compound & symmetry & case & method & remark & result \\
\hline
Ba2P & Cmce & S substituting for P, 1 in 8 & r²SCAN & - & near-Fermi-level density of states (DOS, window half-width ≈ 0.4 eV) 0.593 states/eV per atom \\
ZrPd14Au & P4/mmm & neutral Zr-on-Pd antisite (site 5 of 5), 32-atom cell & HSE & - & near-Fermi-level density of states (DOS, window half-width ≈ 0.4 eV) 0.503 states/eV per atom \\
rhombohedral CrVTaC2 & R3m, #160 & Si_{C} (next to 3 Ta and 3 V), 1 in every 14 substituted & r²SCAN & - & near-Fermi-level density of states (DOS, window half-width ≈ 0.4 eV) 0.606 states/eV per atom \\
trigonal Ga4NP2Sb & P3m1, #156 & neutral Sb_{N}, cell size N_atoms = 32 & r2SCAN+SOC & - & near-Fermi-level density of states (DOS, window half-width ≈ 0.4 eV) 0.119 states/eV per atom \\
tetragonal SnNb2Ti & P4_2/mmc, #131 & neutral V_{Ti}, cell size N_atoms = 32 & r2SCAN+SOC & doubtful: the average over energy may be far from the value at the Fermi level itself, and can even change the other way & near-Fermi-level density of states (DOS, window half-width ≈ 0.4 eV) 1.095 states/eV per atom \\
Ta2MoRh9 & P4/mmm & neutral Mo-on-Ta antisite, 48-atom cell & r²SCAN & - & near-Fermi-level density of states (DOS, window half-width ≈ 0.4 eV) 0.622 states/eV per atom \\
tetragonal Y8Ca & I4/mmm, #139 & neutral C_{i}, cell size N_atoms = 27 & WC & - & near-Fermi-level density of states (DOS, window half-width ≈ 0.4 eV) 1.621 states/eV per atom \\
β-SnLi & - & neutral V_{Sn} (site 1 of 2), cell size N_atoms = 24 & AM05 & - & near-Fermi-level density of states (DOS, window half-width ≈ 0.4 eV) 0.324 states/eV per atom \\
tetragonal Ru5WSi4 & P4/mmm, #123 & Pd_{Ru} (8-fold site), x_Pd = 20% & r²SCAN & doubtful & near-Fermi-level density of states (DOS, window half-width ≈ 0.4 eV) 0.340 states/eV per atom \\
orthorhombic Ru2Co3Ir4 & Imm2, #44 & - & GGA-PBEsol & - & near-Fermi-level density of states (DOS, window half-width ≈ 0.4 eV) 1.194 states/eV per atom; Ir4Co5–Ir4Ru5 mixing energy (I4/mmm endmembers as reference) 33.35 meV/atom \\
monoclinic SnGe6Si & Cm, #8 & neutral V_{Ge} (site 10 of 12), cell size N_atoms = 48 & BEEF-vdW & - & near-Fermi-level density of states (DOS, window half-width ≈ 0.4 eV) 0.136 states/eV per atom \\
Ti2C & Fd-3m & B substituting for C, 6.25% B & GGA-PBEsol & - & near-Fermi-level density of states (DOS, window half-width ≈ 0.4 eV) 0.538 states/eV per atom \\